Calculated properties

an adlayer of Cp on Si-terminated tetragonal MoSi2(112) (1.65 nm² cell) was studied in rev-vdW-DF2 (remark: not checked against measurements), where its mean energy of formation per adsorbate from CH4(g) and H2(g) at 4.2 per nm² equals 5.34 eV and its mean energy of formation per adsorbate from CH4(g) and H2(g) at 4.8 per nm² equals 5.50 eV.
an adlayer of atomic F on Mo(111) (1.2 nm² cell) was studied in RPBE//rev-vdW-DF2, where its E_form per adsorbate (mean, 0.8 nm⁻², F2(g) reference) equals -4.04 eV, its E_form per adsorbate (mean, 2.5 nm⁻², F2(g) reference) equals -3.95 eV, its E_form per adsorbate (mean, 5.8 nm⁻², F2(g) reference) equals -4.00 eV, its E_form per adsorbate (mean, 8.3 nm⁻², F2(g) reference) equals -3.90 eV, its E_form per adsorbate (mean, 11.6 nm⁻², F2(g) reference) equals -3.57 eV and its E_form per adsorbate (mean, 14.1 nm⁻², F2(g) reference) equals -3.35 eV.